Computed values

formula; symmetry; functional; a [angstrom]; length of lattice vector c [angstrom]
SrCuGe; P-6m2; DFT (r2SCAN); 4.167; 4.661